Computed values

compound & space group & case & method & remark & result \\
\hline
triclinic Pd$_4$Au$_2$Ag & P1, triclinic & neutral gold-site vacancy (V$_\text{Au}$) (next to 2 Ag, 2 Au and 8 Pd), 28-atom cell, from the pure elements & r2SCAN & - & E$_f$ 1.51 eV \\
tetragonal Sc$_2$MoGa$_5$ & I4mm, tetragonal & - & r2SCAN & - & a-axis length 6.185 Å; c-axis length 6.944 Å \\
monoclinic Cd$_3$Zn$_2$Te$_3$Se$_2$ & Cm, monoclinic & - & vdW-DF-cx+U & - & m$_h$* (harmonic average over directions) 0.154 m₀ \\
monoclinic ScGaO$_3$ & C2/c, monoclinic & - & HSE06 & - & theoretical E$_{gap}$ 5.30 eV \\
In2Sb2Se3Te3 & C2/m & sheet, 2 layers & r²SCAN+D4+SOC & - & electron affinity 4.74 eV \\
monoclinic AgBi$_2$S$_3$F & P2$_1$/m, monoclinic & - & PBEsol & doubtful & m$_h$* (harmonic average over directions) 0.497 m₀ \\
monoclinic La$_6$As$_2$SeS$_3$ & C2/m, monoclinic & - & HSE06 & - & DOS near E$_F$ (about ±0.4 eV) 0.358 states/eV per atom \\
monoclinic Pb$_8$Sn$_2$Se$_6$Te$_3$S & Pm, monoclinic & - & SOGGA & - & formation energy per atom -0.44 eV per atom \\
Gd2Ge2O7 & C2/m & neutral Ge vacancy, 33-atom cell & DSH & doubtful & theoretical maximum gap around the Fermi energy 4.904 eV \\
FeCo3Ni8 & P-31m & - & GAM & doubtful: it includes the strain energy of another functional's geometry & formation energy per atom 0.00 eV per atom \\
CaFeGe2O6 & C2/c & - & PBEsol & - & formation energy per atom -1.93 eV per atom \\
YNbN2 & Pnma & neutral Nb vacancy, 32-atom cell, from the pure elements & OFR2 & doubtful: it includes the strain energy of another functional's geometry & E$_f$ 3.47 eV \\